Calculated properties

r²SCAN+rVV10 predicts that P6₃/mmc Zr₃Al₃C₅(0001) on P6₃/mmc BN(0001) (remark: this method failed a lab check: work of separation) has a work of separation per unit area of 0.38 J/m².
r²SCAN+rVV10 gives Fd3̄m La₂Zr₂O₇(110) on P2₁/m Bi₂In₄S₉(001) a work of separation per unit area of 0.88 J/m², a shortest nearest-neighbor distance across the interface of 2.09 Å and a potential step due to the interface dipole of -1.44 eV.
r²SCAN+rVV10 predicts that P2₁/c As₂S₃(010) on P2₁3 RuSi(110) has a work of separation per unit area of 1.24 J/m², a shortest nearest-neighbor distance across the interface of 2.07 Å and a potential step due to the interface dipole of -0.13 eV.
r²SCAN+rVV10 predicts that C2/m NbAs₂(001) on Pnma Sb₂S₃(100) (remark: this method failed a lab check: work of separation) has a work of separation per unit area of 1.86 J/m².
r²SCAN+rVV10 predicts that I4̄2d CuBSe₂(101) on Pnma BaCO₃(101) has a work of separation per unit area of 0.60 J/m², a shortest nearest-neighbor distance across the interface of 1.99 Å and a potential step due to the interface dipole of 1.61 eV.
r²SCAN+rVV10 gives P4/mmm FePt(101) on Pm3̄m TmMg(111) a work of separation per unit area of 3.23 J/m², a shortest nearest-neighbor distance across the interface of 2.68 Å and a contact potential difference of 1.91 eV.
r²SCAN+rVV10 gives Fm3̄m Rh(110) on P6̄m2 WC(101̄0) a work of separation per unit area of 4.67 J/m², a shortest nearest-neighbor distance across the interface of 1.95 Å and a contact potential difference of -0.80 eV.
r²SCAN+rVV10 predicts that a Cu(001)/AlF₃(101̄0) stack (remark: this method failed a lab check: a work of adhesion's change between two substrates) has an interface separation energy of 0.23 J/m², a min(W_sep, 2γ_metal) of 0.23 J/m² and an angle of contact of 153 deg.
r²SCAN+rVV10 gives a Ta(110)/rutile-structured TiO₂(101) stack (remark: this method failed a lab check: a work of adhesion's change between two substrates) an interface separation energy of 2.94 J/m², a min(W_sep, 2γ_metal) of 2.94 J/m² and an angle of contact of 88 deg.
r²SCAN+rVV10 predicts that Pnma NdGaO3(100) on Pnma GdScO3(100) has a work of separation per unit area of 3.25 J/m², a shortest nearest-neighbor distance across the interface of 1.98 Å and a potential step due to the interface dipole of 0.51 eV.
r²SCAN+rVV10 gives I4̄2d ZnSnP₂(110) on P4̄m2 AlInAs₂(112) [zincblende (110)], coincidence cell 4 a work of separation per unit interface area of 1.72 J/m², a distance between the closest film and substrate atoms of 2.38 Å and an interface dipole barrier of 0.17 eV.
r²SCAN+rVV10 predicts that R3̄m Bi(011̄2) on I4̄2d AgAlTe₂(101) (remark: this method failed a lab check: work of separation) has a work of separation per unit area of 0.38 J/m².
r²SCAN+rVV10 predicts that Ag(111) on WO3(−101) (monoclinic tungsten trioxide structure) (remark: this method failed a lab check: a work of adhesion's change between two substrates) has an interface separation energy of 0.66 J/m², a min(W_sep, 2γ_metal) of 0.66 J/m² and an angle of contact of 118 deg.
r²SCAN+rVV10 gives an Au(111)/SnO₂(101) stack (remark: this method failed a lab check: a work of adhesion's change between two substrates) an interface separation energy of 1.03 J/m², a min(W_sep, 2γ_metal) of 1.03 J/m² and an angle of contact of 99 deg.
r²SCAN+rVV10 gives P6₃/mmc RhTe(101̄0) on Fd3̄m Fe₃O₄(110) a work of separation per unit area of 1.00 J/m², a shortest nearest-neighbor distance across the interface of 2.58 Å and a contact potential difference of -0.18 eV.
r²SCAN+rVV10 gives I4/mmm Y₂BiO₂(001) on Cmc2₁ Cs₂Se₃(010) (remark: this method failed a lab check: work of separation) a work of separation per unit area of 0.39 J/m².